{"formula": "clean W(110) surface", "case": "reaction [C4H9S]* + MoOCl4 → Cl* + [C4H9S]MoOCl3* at a full inhibitor layer of butanethiol (bound by BuSH → C4H9S* + ½ H2; 6.1 per nm²), 1.48 nm² cell", "xc": "r2SCAN+rVV10", "remark": "not checked against measurements", "energy of the adsorbed products relative to the separated reactants [eV]": -0.98, "energy of the separated products relative to the separated reactants [eV]": 2.06}
{"formula": "Cl-terminated monoclinic HfO2(-111) (2.3 terminal and 6.9 bridging Cl nm⁻²)", "case": "reaction Mo(PhEt)2 → Mo(PhEt)* + PhEt (Mo(PhEt)2 = bis(ethylbenzene)molybdenum), 1.31 nm² cell", "xc": "optB88-vdW//r2SCAN+rVV10", "remark": "not checked against measurements; includes the strain of a crowded layer", "energy of the adsorbed products relative to the separated reactants [eV]": 0.05, "energy of the separated products relative to the separated reactants [eV]": 0.86, "energy cost of desorbing the volatile by-product [eV]": 0.82}
{"formula": "model native oxide of Mo: a-MoO3, 4.1 OH nm⁻²", "case": "reaction Ru(tmm)(CO)3 → Ru(tmm)(CO)2* + CO (Ru(tmm)(CO)3 = tricarbonyl(trimethylenemethane)ruthenium) at a full inhibitor layer of ethanol (bound by EtOH + OH* → C2H5O* + H2O; 3.4 per nm²), 1.46 nm² cell", "xc": "HSE06-D3(BJ)//r2SCAN+rVV10", "remark": "not checked against measurements; a structure isn't fully relaxed; one patch of a glass that a learned potential made", "energy of the adsorbed products relative to the separated reactants [eV]": 0.62, "energy of the separated products relative to the separated reactants [eV]": 0.77}
{"formula": "TiN(111) slab with NH groups filling all the positions that would continue the N sublattice", "case": "reaction Mo(CO)6 → Mo(CO)5* + CO, 0.93 nm² cell", "xc": "rev-vdW-DF2//r2SCAN+rVV10", "remark": "not checked against measurements", "energy of the adsorbed products relative to the separated reactants [eV]": 0.56, "energy of the separated products relative to the separated reactants [eV]": 0.75, "energy cost of desorbing the volatile by-product [eV]": 0.19}
{"formula": "bare Cu(111)", "case": "reaction Ir(MeCp)(chd) → Ir(MeCp)* + chd* (Ir(MeCp)(chd) = (1,3-cyclohexadiene)(methylcyclopentadienyl)iridium), 0.88 nm² cell", "xc": "optB88-vdW//r2SCAN+rVV10", "remark": "not checked against measurements", "energy of the adsorbed products relative to the separated reactants [eV]": -1.04}
{"formula": "amorphous SiO2 with 4.1 × 10¹⁴ F atoms/cm²", "case": "reaction Hf(NEtMe)4 → Hf(NEtMe)3* + NEtMe* (opening one of the surface's Si-O bonds; Hf(NEtMe)4 = tetrakis(ethylmethylamido)hafnium), 1.45 nm² cell", "xc": "optB88-vdW//r2SCAN+rVV10", "remark": "not checked against measurements; one patch of a glass that a learned potential made; the slab has a lower form", "ΔE_rxn (separated reactants → adsorbed products, surface annealed) [eV]": -2.03}
{"formula": "clean Ru(0001) surface", "case": "reaction C4H10N* + H2 → BuNH2 + H* at a full inhibitor layer of butylamine (bound by BuNH2 → C4H10N* + ½ H2; 2.5 per nm²), 1.57 nm² cell", "xc": "RPBE//r2SCAN+rVV10", "remark": "r2SCAN+rVV10 missed its lab check on layers' densities and losses", "energy of the adsorbed products relative to the separated reactants [eV]": -1.24, "energy of the separated products relative to the separated reactants [eV]": -1.33, "energy cost of desorbing the volatile by-product [eV]": -0.09}
{"formula": "β-Si3N4(0001) with 6.0 Si-H/nm² and 6.0 NH/nm²", "case": "reaction N-H* + Hf(NMe2)4 → N-Hf(NMe2)3* + HNMe2 (Hf(NMe2)4 = tetrakis(dimethylamido)hafnium), 1.50 nm² cell", "xc": "ωB97M-V//r2SCAN+rVV10", "remark": "not checked against measurements", "energy of the separated products relative to the separated reactants [eV]": -0.45, "ΔE, separated reactants → separated products, annealed surface [eV]": -0.83}
{"formula": "Si(110), with one H on each top Si atom", "case": "reaction MoOCl4 → MoOCl3* + Cl* (opening one of the surface's Si-Si bonds), 1.25 nm² cell", "xc": "HSE06-D3(BJ)//r2SCAN+rVV10", "remark": "not checked against measurements; a structure isn't fully relaxed; the path runs on past a lower product", "energy of the adsorbed products relative to the separated reactants [eV]": 0.04}
{"formula": "clean Mo(110) surface", "case": "reaction C6H13S* → C6H13* + S* at a full inhibitor layer of hexanethiol (bound by HexSH → C6H13S* + ½ H2; 5.9 per nm²), 1.54 nm² cell", "xc": "r2SCAN+rVV10", "remark": "this method missed its lab check on layers' densities and losses; the products may lie far above their lowest places", "heat of reaction at the DFT energy level (ΔE), to adsorbed products [eV]": 0.16}